DFT results

Within optB88-vdW, theta-TaN (11-20) [P-6m2] (8.8 Å slab) is found to have an electronic DOS in a window of about ±0.2 eV centered on the Fermi energy of 0.519 states/eV per atom. Within HSE, LaAuZn2Si (010) [Imm2] (12.7 Å slab) (remark: doubtful: it includes the strain energy of another functional's geometry) is found to have a surface formation energy of 1.17 J/m^2. Within r²SCAN, TaOsSb [F-43m] is found to have a formation energy from the elements of -0.34 eV/atom. MgLa2NbO6 [R-3] was studied in GGA-PBEsol, where its electronic DOS in a window of about ±0.4 eV centered on the Fermi energy equals 0.452 states/eV per atom. VHf2Se2S4 [C2/m] was studied in r2SCAN+rVV10 (remark: doubtful), where its electronic DOS in a window of about ±0.4 eV centered on the Fermi energy equals 0.349 states/eV per atom. Neutral interstitial hydrogen in CrAl [P4/nmm] (32-atom host supercell, Al-rich regime) was studied in rVV10 (remark: doubtful: it includes the strain energy of another functional's geometry), where its ΔEf equals 0.26 eV. Within TM, TaMo2BC [Pmc2_1] is found to have a formation energy from the elements of -0.16 eV/atom. Within r²SCAN, a substitutional bismuth impurity at the germanium site in Hf2Ge [I4/mcm] (substituted fraction x = 1/8) is found to have an electronic DOS in a window of about ±0.4 eV centered on the Fermi energy of 0.359 states/eV per atom. The (100) surface of BeHgS2 [Pna21] (16.0 Å film) was studied in HSE12s, where its calculated min. direct gap equals 2.763 eV. ordered Ti2MnRh2AuAl0.5Ga1.5 [Fmm2] was studied in HSE, where its average volume per atom equals 14.1 Å³ per atom. Within optPBE-vdW, a neutral barium monovacancy in BaPd3Ga2 [P6/mmm] (36-atom simulation cell) is found to have an electronic DOS in a window of about ±0.4 eV centered on the Fermi energy of 0.318 states/eV per atom. A (100) surface slab of ZrMo4 (slab thickness ca. 7 Å, Miller indices {210} in the underlying cubic lattice, Nb substitution at the outermost Mo positions) was studied in GGA-PBEsol (remark: doubtful), where its electronic DOS in a window of about ±0.2 eV centered on the Fermi energy equals 1.016 states/eV per atom.